Relaxed structures from a DFT study of these cases:
- a 2-atom W cluster on graphene
- a single W adatom on graphene
- a 3-atom W cluster on graphene
- a 4-atom W cluster on graphene
- a 5-atom W cluster on graphene
- a 6-atom W cluster on graphene

They can include metastable forms and reference structures, such as a clean host or a free molecule. Learned potentials proposed many of the starting structures, and made any amorphous part.

A slab (C50W3, net moment 1.2 μB), relaxed in r2SCAN+rVV10:
53
Lattice="12.2745 0 0 6.1372 10.63 0 0 0 18.5" pbc="T T F"
C 0.007 0.007 2.002
C 2.457 0.002 1.964
C 4.908 0.002 1.962
C 7.357 0.007 1.998
C 9.82 0.029 2.044
C 1.231 0.711 1.979
C 3.682 0.708 1.962
C 6.134 0.712 1.976
C 8.589 0.721 2.022
C 11.051 0.72 2.024
C 1.227 2.126 1.983
C 3.682 2.123 1.972
C 6.138 2.126 1.982
C 8.592 2.133 2.008
C 11.047 2.133 2.009
C 2.454 2.828 1.979
C 4.91 2.828 1.98
C 7.365 2.834 1.996
C 9.82 2.838 2.006
C 12.274 2.834 1.997
C 2.454 4.241 1.997
C 4.911 4.242 1.999
C 7.371 4.247 1.998
C 12.268 4.247 1.997
C 9.819 4.252 1.995
C 3.682 4.934 2.014
C 6.147 4.951 2.003
C 8.595 4.959 1.992
C 11.043 4.959 1.991
C 13.492 4.95 2.001
C 6.164 6.363 2.002
C 8.599 6.375 1.987
C 11.04 6.375 1.985
C 13.475 6.363 1.994
C 4.928 7.08 2.036
C 7.38 7.086 1.993
C 9.819 7.088 1.976
C 12.259 7.086 1.987
C 14.711 7.08 2.024
C 7.376 8.508 1.98
C 9.82 8.504 1.961
C 12.263 8.508 1.974
C 6.157 9.225 2.007
C 8.596 9.215 1.963
C 11.043 9.215 1.96
C 13.483 9.225 2
C 3.682 6.363 2.094
C 4.929 8.514 2.079
C 14.71 8.514 2.073
C 15.957 9.229 2.093
W 4.866 7.013 4.24
W 14.759 6.996 4.226
W 15.941 8.987 4.324

A slab (C50W3, net moment 0.6 μB), relaxed in r2SCAN+rVV10:
53
Lattice="12.2745 0 0 6.1372 10.63 0 0 0 18.5" pbc="T T F"
C 0.001 -0.001 1.987
C 2.45 0.005 2.001
C 1.225 0.712 1.989
C 3.661 0.717 2.023
C 6.14 0.707 2.043
C 8.611 0.71 1.997
C 11.053 0.709 1.984
C 3.672 2.132 2.009
C 8.605 2.137 1.992
C 11.052 2.128 1.985
C 13.499 2.128 1.987
C 2.447 2.839 1.991
C 4.892 2.849 2.025
C 9.832 2.843 1.99
C 12.274 2.837 1.984
C 7.38 2.852 2.016
C 4.903 4.254 2.004
C 7.369 4.269 2.013
C 9.823 4.255 1.988
C 12.274 4.252 1.985
C 14.726 4.254 1.988
C 3.678 4.962 1.992
C 6.138 4.966 2.01
C 8.595 4.966 1.996
C 11.049 4.96 1.986
C 13.5 4.96 1.986
C 3.683 6.378 1.989
C 6.137 6.378 2.002
C 8.589 6.379 1.997
C 11.046 6.373 1.989
C 13.502 6.372 1.988
C 4.91 7.086 1.994
C 7.365 7.086 2.001
C 9.816 7.082 1.995
C 12.273 7.072 1.992
C 14.732 7.082 1.986
C 4.913 8.502 1.99
C 7.365 8.504 2
C 9.806 8.492 2.01
C 12.271 8.488 1.99
C 14.738 8.495 1.991
C 6.137 9.213 1.992
C 8.587 9.209 2.007
C 11.039 9.191 2.011
C 13.51 9.197 1.996
C 15.962 9.21 1.988
C 13.52 10.62 1.991
C 15.969 10.627 1.99
C 6.133 2.146 2.079
C 11.028 10.624 2.075
W 7.023 1.545 4.122
W 11.994 10.147 4.114
W 5.354 1.151 5.665

A slab (C50W3), relaxed in PBEsol:
53
Lattice="12.294 0 0 6.147 10.6469 0 0 0 18.5294" pbc="T T F"
C 9.835 8.517 1.944
C 8.608 9.229 1.946
C 11.062 9.229 1.945
C 0.006 0.009 2.018
C 2.46 0.003 1.953
C 4.916 0.003 1.953
C 7.37 0.009 2.019
C 1.232 0.712 1.982
C 3.688 0.708 1.952
C 6.143 0.712 1.984
C 3.688 2.127 1.965
C 6.149 2.128 1.991
C 8.606 2.136 2.033
C 11.065 2.136 2.031
C 13.522 2.129 1.988
C 2.457 2.833 1.977
C 4.919 2.833 1.98
C 7.377 2.837 2.011
C 9.835 2.843 2.029
C 12.293 2.837 2.008
C 2.455 4.247 1.992
C 4.921 4.247 1.995
C 7.384 4.253 2.009
C 9.835 4.259 2.009
C 12.286 4.253 2.006
C 3.688 4.94 1.993
C 6.159 4.958 2.012
C 8.609 4.967 2.001
C 11.061 4.967 1.999
C 13.512 4.958 2.007
C 3.688 6.372 2.039
C 6.178 6.373 2.021
C 8.613 6.387 1.983
C 11.058 6.387 1.981
C 13.493 6.373 2.014
C 4.933 7.093 2.018
C 7.395 7.1 1.991
C 9.835 7.102 1.965
C 12.276 7.1 1.986
C 14.738 7.093 2.008
C 7.391 8.521 1.966
C 12.279 8.521 1.964
C 6.164 9.239 2.011
C 13.506 9.239 2.01
C 9.835 0.028 2.094
C 8.602 0.721 2.056
C 11.068 0.72 2.055
C 4.941 8.53 2.065
C 14.73 8.53 2.065
C 15.982 9.237 2.133
W 4.863 6.929 4.175
W 14.791 6.92 4.161
W 15.97 8.882 4.338

A slab (C50W3, net moment 1 μB), relaxed in rev-vdW-DF2:
53
Lattice="12.3195 0 0 6.1598 10.669 0 0 0 18.5679" pbc="T T F"
C 2.465 0.001 1.948
C 4.927 0.002 1.949
C 3.696 0.71 1.949
C 9.856 8.534 1.941
C 8.626 9.247 1.942
C 11.085 9.247 1.942
C 0.005 0.007 2.009
C 7.387 0.006 2.01
C 1.234 0.713 1.974
C 6.158 0.713 1.975
C 1.231 2.133 1.982
C 3.696 2.131 1.966
C 6.161 2.133 1.984
C 8.623 2.14 2.023
C 11.088 2.14 2.022
C 2.463 2.84 1.979
C 4.929 2.84 1.98
C 7.392 2.844 2.001
C 9.856 2.848 2.02
C 12.319 2.844 1.999
C 2.462 4.258 2.004
C 4.929 4.258 2.007
C 7.398 4.263 2.001
C 9.855 4.268 1.999
C 12.313 4.263 1.999
C 3.696 4.955 2.023
C 6.17 4.97 2.014
C 8.627 4.977 1.993
C 11.084 4.977 1.992
C 13.541 4.97 2.01
C 6.188 6.387 2.026
C 8.63 6.399 1.977
C 11.081 6.399 1.976
C 13.524 6.387 2.02
C 7.407 7.113 1.991
C 9.855 7.115 1.959
C 12.304 7.113 1.988
C 7.402 8.538 1.964
C 12.309 8.539 1.963
C 6.175 9.257 2.005
C 13.536 9.257 2.005
C 9.856 0.027 2.1
C 8.622 0.721 2.052
C 11.09 0.721 2.051
C 3.695 6.387 2.109
C 4.944 7.109 2.082
C 14.767 7.109 2.073
C 4.95 8.548 2.099
C 14.762 8.548 2.099
C 16.016 9.259 2.189
W 4.883 6.974 4.29
W 14.812 6.967 4.279
W 16.006 8.919 4.465

A slab (C50W3), relaxed in PBEsol:
53
Lattice="12.294 0 0 6.147 10.6469 0 0 0 18.5294" pbc="T T F"
C 2.454 0.005 2.015
C 1.226 0.713 1.995
C 3.662 0.719 2.045
C 6.142 0.713 2.016
C 8.629 0.717 2.036
C 11.071 0.708 1.992
C 3.677 2.136 2.023
C 8.621 2.148 1.989
C 11.072 2.133 1.985
C 13.521 2.13 1.989
C 2.451 2.844 1.994
C 12.294 2.841 1.981
C 4.896 2.857 2.045
C 7.392 2.86 2.013
C 9.853 2.852 1.984
C 4.911 4.26 2.015
C 7.38 4.281 2.009
C 9.84 4.263 1.974
C 12.294 4.259 1.975
C 14.751 4.261 1.989
C 3.683 4.97 1.996
C 6.148 4.976 2.013
C 8.607 4.975 1.983
C 11.067 4.967 1.97
C 13.522 4.968 1.981
C 3.691 6.387 1.992
C 6.147 6.388 2
C 8.602 6.39 1.984
C 11.063 6.381 1.974
C 13.524 6.38 1.985
C 4.918 7.097 1.996
C 7.375 7.099 1.995
C 9.83 7.093 1.982
C 12.292 7.076 1.984
C 14.757 7.093 1.992
C 4.923 8.514 1.994
C 7.377 8.518 2
C 9.818 8.503 2.009
C 12.286 8.495 1.989
C 14.767 8.504 2.013
C 6.148 9.227 1.996
C 8.601 9.223 2.013
C 11.054 9.204 2.013
C 13.53 9.204 2.036
C 15.99 9.223 2.004
C 6.15 10.645 1.991
C 13.537 10.639 2.003
C 16.001 10.642 2.012
C 6.143 2.152 2.099
C 11.043 10.639 2.099
W 7.228 1.428 3.988
W 12.212 10.06 3.988
W 6.065 0.756 5.873

A slab (C50W3), relaxed in rev-vdW-DF2:
53
Lattice="12.3195 0 0 6.1598 10.669 0 0 0 18.5679" pbc="T T F"
C 0.001 -0.001 1.992
C 2.461 0.006 2.011
C 1.228 0.715 1.994
C 3.672 0.72 2.034
C 6.162 0.71 2.049
C 8.641 0.714 2.003
C 11.093 0.711 1.986
C 3.685 2.14 2.015
C 8.636 2.146 1.991
C 11.093 2.136 1.986
C 13.548 2.135 1.987
C 2.456 2.85 1.991
C 12.318 2.847 1.984
C 4.908 2.861 2.035
C 7.408 2.862 2.029
C 9.868 2.853 1.992
C 4.921 4.267 2.012
C 7.396 4.285 2.028
C 9.86 4.271 1.995
C 12.319 4.268 1.985
C 14.781 4.27 1.987
C 3.691 4.98 1.994
C 6.161 4.985 2.026
C 8.626 4.984 2.007
C 11.089 4.978 1.99
C 13.549 4.979 1.985
C 3.697 6.401 1.992
C 6.16 6.4 2.016
C 8.621 6.403 2.009
C 11.087 6.396 1.994
C 13.552 6.396 1.987
C 4.928 7.112 2.003
C 7.392 7.113 2.016
C 9.852 7.108 2.006
C 12.319 7.098 1.992
C 14.786 7.108 1.986
C 4.932 8.533 1.998
C 7.393 8.536 2.015
C 9.842 8.523 2.026
C 12.316 8.519 1.99
C 14.792 8.526 1.994
C 6.16 9.247 2.002
C 8.619 9.243 2.025
C 11.081 9.224 2.027
C 13.558 9.23 2.003
C 16.021 9.243 1.994
C 13.569 10.659 2
C 16.028 10.666 1.994
C 6.156 2.151 2.106
C 11.071 10.663 2.104
W 7.056 1.553 4.135
W 12.04 10.181 4.131
W 5.413 1.138 5.694

A slab (C50W4), relaxed in r2SCAN+rVV10:
54
Lattice="12.2745 0 0 6.1372 10.63 0 0 0 18.5" pbc="T T F"
C 0 0 1.947
C 3.684 6.377 1.93
C 6.13 6.377 1.915
C 8.57 6.387 1.943
C 13.511 6.385 1.942
C 4.907 7.087 1.904
C 7.354 7.09 1.882
C 14.734 7.089 1.929
C 7.36 8.511 1.913
C 14.733 8.506 1.945
C 17.183 8.505 1.897
C 6.134 9.216 1.909
C 15.959 9.214 1.929
C 2.453 0.005 2.023
C 7.366 0.001 2.04
C 1.227 0.708 1.988
C 8.592 0.705 2.018
C 11.047 0.708 1.955
C 1.232 2.122 1.999
C 11.046 2.118 1.976
C 2.458 2.832 2.015
C 9.819 2.818 2.018
C 12.281 2.825 1.989
C 2.461 4.249 1.988
C 4.904 4.249 2.017
C 12.3 4.238 1.974
C 3.683 4.961 1.974
C 6.125 4.96 2.004
C 11.058 4.952 1.996
C 13.513 4.957 1.97
C 9.805 7.099 2.03
C 12.299 7.098 1.979
C 12.286 8.506 2.026
C 8.581 9.224 2.001
C 13.509 9.216 2.001
C 15.957 10.629 1.962
C 4.911 0.004 2.094
C 3.682 0.71 2.07
C 6.138 0.708 2.084
C 3.683 2.124 2.055
C 6.133 2.123 2.091
C 8.592 2.119 2.052
C 4.907 2.833 2.067
C 7.357 2.826 2.093
C 7.345 4.244 2.076
C 9.821 4.239 2.086
C 8.575 4.965 2.082
C 11.058 6.382 2.08
C 9.815 8.524 2.058
C 11.053 9.222 2.087
W 11.076 5.13 4.165
W 10.071 7.297 4.317
W 8.745 4.918 4.446
W 7.986 6.965 5.215

A slab (C50W4, net moment 2 μB), relaxed in r2SCAN+rVV10:
54
Lattice="12.2745 0 0 6.1372 10.63 0 0 0 18.5" pbc="T T F"
C 1.239 0.692 1.606
C 11.029 0.706 1.619
C 1.238 2.14 1.587
C 11.028 2.126 1.613
C 12.282 2.851 1.591
C 6.143 10.611 1.617
C 2.464 0 1.89
C 2.459 2.831 1.908
C 9.814 2.843 1.893
C 12.269 4.259 1.893
C 6.131 9.208 1.915
C 15.959 10.625 1.932
C 3.696 0.712 1.976
C 8.589 0.707 2.04
C 3.695 2.121 1.985
C 8.589 2.128 2.03
C 2.459 4.256 2.022
C 9.815 4.263 1.979
C 11.038 4.968 1.982
C 13.503 4.965 2.02
C 7.365 8.502 2.036
C 17.174 8.495 1.994
C 8.595 9.212 2.028
C 15.955 9.199 2.002
C 4.914 0.002 2.08
C 6.139 0.71 2.119
C 6.139 2.125 2.118
C 4.909 2.832 2.085
C 7.361 2.837 2.11
C 4.91 4.251 2.112
C 7.364 4.253 2.11
C 3.684 4.961 2.11
C 6.135 4.961 2.129
C 8.59 4.963 2.083
C 6.135 6.377 2.115
C 8.591 6.38 2.12
C 11.046 6.378 2.085
C 13.502 6.382 2.109
C 15.955 6.378 2.12
C 4.907 7.086 2.089
C 7.362 7.084 2.116
C 9.818 7.088 2.12
C 12.273 7.087 2.111
C 14.729 7.085 2.121
C 9.825 8.504 2.11
C 12.277 8.504 2.13
C 14.732 8.504 2.094
C 11.05 9.213 2.109
C 13.503 9.212 2.119
C 13.503 10.628 2.118
W 0.746 0.193 3.831
W 10.826 1.437 3.834
W 13.074 2.785 3.752
W 12.337 1.557 5.664

A slab (C50W4, net moment 2 μB), relaxed in r2SCAN+rVV10:
54
Lattice="12.2745 0 0 6.1372 10.63 0 0 0 18.5" pbc="T T F"
C 8.585 2.11 1.586
C 7.355 2.819 1.574
C 9.838 2.835 1.622
C 7.354 4.268 1.6
C 9.838 4.255 1.628
C 8.586 4.979 1.619
C 8.598 0.701 1.895
C 6.13 2.129 1.893
C 11.052 2.118 1.899
C 6.128 4.961 1.882
C 11.046 4.966 1.935
C 8.598 6.382 1.92
C 6.133 0.705 2.013
C 11.051 0.698 1.983
C 4.896 2.84 1.975
C 12.276 2.833 2.035
C 4.897 4.25 1.97
C 12.277 4.254 2.045
C 6.136 6.379 2.028
C 11.049 6.391 2.004
C 7.366 7.09 2.039
C 9.83 7.095 1.998
C 13.501 10.624 2.017
C 15.966 10.623 1.985
C 2.457 0 2.128
C 4.908 0 2.106
C 1.228 0.707 2.111
C 3.682 0.709 2.107
C 1.231 2.124 2.111
C 3.682 2.128 2.079
C 2.453 2.837 2.116
C 14.727 4.252 2.119
C 3.678 4.959 2.079
C 13.5 4.963 2.12
C 13.5 6.379 2.121
C 15.954 6.377 2.11
C 4.905 7.086 2.112
C 12.272 7.088 2.096
C 14.727 7.087 2.132
C 4.912 8.502 2.123
C 7.368 8.507 2.119
C 9.822 8.503 2.091
C 12.274 8.507 2.122
C 14.731 8.504 2.113
C 6.139 9.211 2.123
C 8.595 9.213 2.117
C 11.048 9.213 2.12
C 13.502 9.208 2.11
C 15.959 9.212 2.087
C 6.139 10.628 2.086
W 7.762 2.149 3.731
W 7.815 4.765 3.826
W 9.994 3.514 3.863
W 8.453 3.383 5.663

A slab (C50W4), relaxed in r2SCAN+rVV10:
54
Lattice="12.2745 0 0 6.1372 10.63 0 0 0 18.5" pbc="T T F"
C 6.139 2.115 1.927
C 7.374 2.829 1.904
C 7.374 4.256 1.932
C 2.448 0 1.989
C 12.271 0.003 1.967
C 1.225 0.711 1.973
C 3.668 0.706 1.994
C 6.134 0.682 1.995
C 8.6 0.681 1.962
C 11.055 0.705 1.96
C 1.227 2.124 1.981
C 3.658 2.116 1.987
C 8.612 2.114 1.99
C 11.062 2.128 1.966
C 2.45 2.831 1.995
C 4.894 2.833 2.05
C 9.847 2.842 1.962
C 12.281 2.839 1.986
C 4.894 4.261 2.036
C 9.841 4.256 1.985
C 12.278 4.254 2.012
C 14.719 4.256 2.034
C 3.657 4.975 2.04
C 6.13 4.977 2.045
C 8.612 4.977 1.998
C 11.059 4.966 2.013
C 13.5 4.964 2.035
C 6.133 6.404 1.985
C 8.597 6.392 2.028
C 11.049 6.382 2.038
C 13.499 6.379 2.041
C 15.949 6.385 2.033
C 4.91 7.093 1.994
C 7.359 7.101 1.994
C 9.822 7.092 2.044
C 12.273 7.088 2.043
C 14.725 7.086 2.034
C 4.911 8.505 1.98
C 7.361 8.51 1.989
C 9.815 8.507 2.038
C 12.273 8.5 2.037
C 14.731 8.499 2.01
C 6.134 9.214 1.973
C 8.59 9.214 2.006
C 11.044 9.207 2.043
C 13.504 9.199 2.012
C 15.957 9.205 1.985
C 11.038 10.618 2.026
C 13.509 10.608 1.983
C 15.963 10.616 1.965
W 6.166 1.937 4.135
W 7.526 4.309 4.139
W 5.152 4.097 4.245
W 8.489 2.179 4.251

A slab (C50W4), relaxed in r2SCAN+rVV10:
54
Lattice="12.2745 0 0 6.1372 10.63 0 0 0 18.5" pbc="T T F"
C 3.704 2.102 1.805
C 2.469 2.813 1.834
C 14.715 4.274 1.837
C 13.48 4.985 1.809
C 1.223 0.68 1.937
C 3.692 0.682 1.881
C 13.492 6.405 1.881
C 15.961 6.407 1.937
C 12.264 7.098 1.933
C 14.734 7.109 1.905
C 8.588 10.608 1.905
C 11.058 10.618 1.933
C 6.144 0.701 1.968
C 1.238 2.104 2.004
C 6.148 2.115 2.012
C 4.927 2.816 1.976
C 12.258 4.271 1.977
C 3.672 4.982 2.002
C 11.037 4.971 2.014
C 11.041 6.386 1.969
C 4.911 7.097 2.006
C 9.818 7.088 1.998
C 7.364 8.497 1.993
C 9.821 8.499 1.96
C 12.273 8.509 1.95
C 14.731 8.518 1.95
C 17.184 8.507 2
C 6.138 9.21 2
C 8.591 9.198 1.95
C 11.049 9.207 1.95
C 13.501 9.218 1.96
C 15.958 9.219 1.993
C 6.136 10.62 2.006
C 13.504 10.628 1.998
C 9.818 0.003 2.052
C 8.593 0.708 2.06
C 11.044 0.709 2.087
C 8.589 2.125 2.115
C 7.368 2.831 2.107
C 9.819 2.833 2.149
C 7.365 4.254 2.148
C 9.817 4.256 2.109
C 6.15 4.971 2.149
C 8.595 4.962 2.116
C 6.14 6.378 2.086
C 8.592 6.379 2.061
C 7.367 7.084 2.052
C 11.035 2.116 2.15
C 12.284 2.843 2.164
C 4.901 4.244 2.161
W 2.908 2.275 3.989
W 14.282 4.803 3.994
W 12.893 2.987 4.345
W 4.298 4.088 4.343

A slab (C50W4, net moment 2 μB), relaxed in r2SCAN+rVV10:
54
Lattice="12.2745 0 0 6.1372 10.63 0 0 0 18.5" pbc="T T F"
C 3.69 6.36 1.619
C 4.921 7.071 1.619
C 14.712 7.084 1.597
C 4.921 8.518 1.596
C 14.71 8.504 1.584
C 15.966 9.229 1.583
C 9.815 0.008 1.879
C 3.678 4.956 1.914
C 6.143 6.38 1.915
C 13.504 6.372 1.923
C 6.141 9.208 1.922
C 13.497 9.221 1.879
C 0.003 0.002 2.031
C 7.361 0.012 1.968
C 8.584 0.718 1.969
C 11.048 0.713 2.017
C 4.909 4.249 2.037
C 14.72 4.243 1.994
C 13.501 4.947 1.999
C 6.14 4.96 2.038
C 7.377 7.09 1.994
C 12.271 7.085 2.032
C 7.377 8.498 1.999
C 12.27 8.506 2.017
C 4.909 0.001 2.107
C 1.23 0.708 2.118
C 3.681 0.708 2.131
C 6.137 0.711 2.076
C 1.226 2.124 2.124
C 3.681 2.125 2.115
C 6.137 2.128 2.116
C 8.59 2.127 2.077
C 11.046 2.13 2.109
C 2.453 2.834 2.09
C 4.908 2.832 2.113
C 7.363 2.836 2.116
C 9.819 2.836 2.108
C 12.275 2.833 2.123
C 7.368 4.253 2.115
C 9.821 4.253 2.132
C 12.277 4.251 2.095
C 8.594 4.962 2.116
C 11.048 4.96 2.121
C 8.594 6.379 2.091
C 11.046 6.376 2.12
C 9.822 7.087 2.124
C 9.821 8.503 2.122
C 8.592 9.21 2.093
C 11.044 9.216 2.108
C 8.593 10.629 2.119
W 4.376 6.598 3.85
W 14.41 7.829 3.762
W 16.701 9.154 3.762
W 15.874 7.942 5.647

A slab (C50W4), relaxed in PBEsol:
54
Lattice="12.294 0 0 6.147 10.6469 0 0 0 18.5294" pbc="T T F"
C 6.15 2.121 1.904
C 7.387 2.833 1.891
C 7.385 4.261 1.907
C 12.29 0.002 1.957
C 1.227 0.712 1.958
C 3.674 0.708 1.98
C 6.144 0.682 2.024
C 8.614 0.68 1.996
C 11.072 0.705 1.967
C 1.228 2.127 1.973
C 3.662 2.12 1.959
C 8.625 2.119 2.037
C 11.079 2.131 1.984
C 2.451 2.836 1.98
C 4.899 2.841 2
C 9.865 2.847 1.999
C 12.301 2.843 1.996
C 4.902 4.268 1.967
C 9.86 4.262 2.018
C 12.299 4.259 2.032
C 14.741 4.261 2.04
C 3.663 4.983 2.046
C 6.136 4.985 1.999
C 8.628 4.986 2.026
C 11.077 4.973 2.04
C 6.143 6.416 1.958
C 8.611 6.401 2.035
C 15.975 6.397 2.039
C 4.916 7.106 1.979
C 7.371 7.111 1.98
C 4.919 8.52 1.971
C 7.374 8.524 1.974
C 9.83 8.521 2.042
C 14.755 8.513 2.03
C 6.144 9.228 1.957
C 8.603 9.229 1.998
C 13.526 9.214 2.037
C 15.982 9.22 1.994
C 8.599 10.646 1.974
C 11.056 10.636 2.034
C 13.533 10.624 2.015
C 15.988 10.634 1.982
C 13.522 4.971 2.055
C 11.067 6.393 2.061
C 13.522 6.389 2.067
C 9.838 7.104 2.057
C 12.293 7.099 2.068
C 14.75 7.098 2.054
C 12.291 8.513 2.06
C 11.061 9.222 2.057
W 6.141 1.989 4.07
W 5.114 4.138 4.135
W 7.487 4.33 4.075
W 8.451 2.216 4.269

A slab (C50W4), relaxed in rev-vdW-DF2:
54
Lattice="12.3195 0 0 6.1598 10.669 0 0 0 18.5679" pbc="T T F"
C 7.402 2.839 1.892
C 2.459 0 1.98
C 12.316 0.002 1.962
C 1.23 0.714 1.962
C 3.683 0.71 1.987
C 6.157 0.684 2.046
C 8.63 0.684 2.001
C 11.094 0.707 1.97
C 1.231 2.132 1.972
C 3.673 2.126 1.963
C 6.165 2.128 1.956
C 8.64 2.124 2.05
C 11.099 2.136 1.985
C 2.458 2.844 1.977
C 4.908 2.848 2.011
C 12.325 2.848 1.993
C 9.882 2.853 2.003
C 4.914 4.276 1.991
C 7.399 4.265 1.959
C 9.878 4.272 2.023
C 12.324 4.267 2.025
C 14.773 4.271 2.029
C 3.672 4.993 2.037
C 6.148 4.995 2.009
C 8.645 4.995 2.046
C 11.099 4.983 2.037
C 13.549 4.982 2.042
C 6.156 6.425 1.963
C 8.629 6.413 2.043
C 16.008 6.409 2.028
C 4.927 7.119 1.976
C 7.387 7.125 1.987
C 14.78 7.114 2.042
C 4.93 8.537 1.971
C 7.39 8.54 1.98
C 9.85 8.538 2.044
C 14.786 8.532 2.023
C 6.157 9.247 1.962
C 8.621 9.249 2.003
C 13.553 9.234 2.036
C 16.016 9.239 1.992
C 13.559 10.647 2.022
C 11.08 10.659 2.043
C 16.019 10.657 1.983
C 11.09 6.405 2.061
C 13.551 6.402 2.056
C 9.859 7.118 2.059
C 12.319 7.112 2.064
C 12.317 8.53 2.06
C 11.084 9.241 2.059
W 6.163 1.987 4.17
W 5.139 4.138 4.225
W 7.512 4.333 4.176
W 8.473 2.219 4.374

A slab (C50W4, net moment 1.8 μB), relaxed in PBEsol:
54
Lattice="12.294 0 0 6.147 10.6469 0 0 0 18.5294" pbc="T T F"
C 14.732 7.093 1.533
C 4.932 8.533 1.533
C 14.732 8.52 1.519
C 15.991 9.247 1.519
C 3.695 6.369 1.563
C 4.931 7.083 1.563
C 9.828 0.004 1.871
C 3.681 4.969 1.912
C 6.15 6.394 1.912
C 13.531 6.382 1.911
C 6.149 9.218 1.91
C 13.524 9.235 1.871
C 0.001 0 2.041
C 7.374 0.014 1.974
C 8.595 0.72 1.974
C 11.064 0.711 2.027
C 14.743 4.25 2.002
C 13.523 4.954 2.003
C 7.389 7.102 2.002
C 12.294 7.097 2.041
C 7.39 8.511 2.003
C 12.293 8.518 2.027
C 4.918 0.002 2.125
C 1.231 0.708 2.137
C 3.687 0.71 2.15
C 6.147 0.713 2.092
C 1.228 2.126 2.143
C 3.686 2.129 2.135
C 6.146 2.132 2.137
C 8.603 2.131 2.092
C 11.063 2.132 2.127
C 2.456 2.838 2.108
C 4.915 2.839 2.135
C 7.374 2.842 2.137
C 9.834 2.84 2.125
C 12.293 2.836 2.142
C 4.916 4.258 2.051
C 7.378 4.261 2.135
C 9.836 4.26 2.149
C 12.297 4.257 2.108
C 6.148 4.97 2.05
C 8.607 4.97 2.134
C 11.066 4.967 2.136
C 8.608 6.39 2.107
C 11.066 6.386 2.137
C 9.839 7.098 2.143
C 9.839 8.517 2.142
C 8.607 9.224 2.107
C 11.063 9.23 2.127
C 8.606 10.645 2.136
W 14.411 7.845 3.645
W 16.736 9.187 3.646
W 4.391 6.59 3.731
W 15.894 7.961 5.52

A slab (C50W4, net moment 1.9 μB), relaxed in rev-vdW-DF2:
54
Lattice="12.3195 0 0 6.1598 10.669 0 0 0 18.5679" pbc="T T F"
C 3.703 6.384 1.626
C 4.939 7.098 1.627
C 14.766 7.109 1.596
C 4.94 8.549 1.597
C 14.764 8.536 1.579
C 16.024 9.263 1.579
C 9.85 0.008 1.879
C 3.691 4.975 1.922
C 6.166 6.404 1.923
C 13.554 6.395 1.925
C 6.164 9.241 1.926
C 13.547 9.255 1.879
C 0.003 0.002 2.037
C 7.388 0.013 1.972
C 8.615 0.721 1.972
C 11.088 0.716 2.022
C 4.927 4.265 2.046
C 14.775 4.259 2.004
C 6.162 4.978 2.046
C 13.551 4.966 2.008
C 7.403 7.116 2.005
C 12.316 7.111 2.037
C 7.403 8.53 2.008
C 12.315 8.537 2.021
C 4.927 0.002 2.116
C 1.234 0.711 2.128
C 3.694 0.711 2.141
C 6.159 0.714 2.083
C 1.23 2.132 2.135
C 3.694 2.133 2.126
C 6.159 2.136 2.124
C 8.621 2.135 2.084
C 11.086 2.138 2.116
C 2.462 2.844 2.102
C 4.926 2.843 2.123
C 7.39 2.846 2.125
C 9.854 2.846 2.116
C 12.319 2.843 2.133
C 7.394 4.269 2.123
C 9.857 4.269 2.141
C 12.322 4.266 2.104
C 8.625 4.98 2.126
C 11.089 4.978 2.13
C 8.626 6.403 2.103
C 11.087 6.399 2.128
C 9.858 7.113 2.135
C 9.857 8.534 2.134
C 8.623 9.244 2.104
C 11.085 9.25 2.116
C 8.624 10.668 2.13
W 14.441 7.872 3.756
W 16.758 9.21 3.757
W 4.382 6.634 3.864
W 15.909 8.003 5.654

A slab (C50W5, net moment 2 μB), relaxed in r2SCAN+rVV10:
55
Lattice="12.2745 0 0 6.1372 10.63 0 0 0 18.5" pbc="T T F"
C 8.579 0.698 1.61
C 8.579 2.137 1.612
C 6.106 0.705 1.748
C 7.347 2.839 1.712
C 13.484 10.625 1.71
C 6.106 2.129 1.751
C 3.676 0.704 1.927
C 11.07 0.714 1.891
C 3.676 2.13 1.929
C 11.071 2.122 1.894
C 4.883 2.843 1.903
C 9.819 2.843 1.921
C 11.021 10.622 1.899
C 15.956 10.621 1.913
C 1.232 0.709 1.986
C 1.232 2.125 1.988
C 2.453 2.839 1.997
C 12.287 2.838 1.982
C 4.902 4.254 2.021
C 9.836 4.276 2.002
C 12.286 4.257 2.047
C 6.149 9.207 2.04
C 8.593 9.213 2.047
C 11.04 9.21 2.02
C 15.973 9.189 2
C 6.15 10.626 1.977
C 8.591 10.626 1.994
C 7.371 4.242 2.104
C 2.456 4.251 2.053
C 3.679 4.959 2.076
C 6.125 4.962 2.103
C 8.605 4.975 2.089
C 11.059 4.972 2.072
C 13.503 4.964 2.094
C 3.687 6.374 2.126
C 6.139 6.372 2.145
C 8.597 6.388 2.135
C 11.051 6.386 2.129
C 13.504 6.377 2.145
C 4.913 7.079 2.126
C 7.367 7.088 2.138
C 9.824 7.091 2.123
C 14.734 7.076 2.141
C 4.923 8.492 2.067
C 7.367 8.5 2.086
C 9.817 8.506 2.072
C 12.262 8.503 2.107
C 14.742 8.489 2.095
C 13.509 9.223 2.109
C 12.275 7.093 2.15
W 7.61 1.418 3.53
W 9.664 0.037 4.133
W 9.666 2.787 4.141
W 7.716 3.877 4.357
W 13.85 9.583 4.35
